DFT results

formula	system	method	remark	initial-state In 1s binding energy relative to the average for indium in the defect-free film [eV]	defect-induced initial-state shift in the In 1s binding energy of the same atom [eV]
amorphous InGaZnO₄ generated with a cooling rate of 270 K/ps	In atom (bonded to 6 O; 3.74 Å from the defect) at interstitial H (charge -1; as H on metal; nearest metals Ga at 1.6 Å, Zn at 3.0 Å, In at 3.0 Å, Zn at 3.1 Å and Ga at 3.2 Å)	DFT (r2SCAN)	not checked against measurements; a learned potential made the glass; usually not the lowest form at this charge; includes a lasting rearrangement of the glass; without the cell's charged background, about 0.2 eV higher per unit of positive charge; with the core hole its sign may differ	-0.18	-0.16